Simulation summary

With DFT (PBEsol), we obtain for a neutral Hf interstitial in HfPtGa6 (space group R-3m) (32-atom cell) a density of states within about 0.4 eV of the Fermi level of 0.346 states/eV per atom.

Calculations on the O_{N} defect in hexagonal AlN2Zr3 (space group P63/mmc) (1 in 12) with DFT-LDA yield a density of states within about 0.4 eV of the Fermi level of 0.422 states/eV per atom.

With DFT-LDA, we obtain for triclinic C3GaGe8Sn6 (space group P1) (middle pair) a density of states within about 0.4 eV of the Fermi level of 0.125 states/eV per atom.

Calculations on the neutral V_{Mg} defect (site 2 of 3) in tetragonal Ba2GaMg4Sn3 (space group P-4m2) (30-atom cell) with hybrid DFT (HSE06) yield a density of states within about 0.4 eV of the Fermi level of 0.391 states/eV per atom.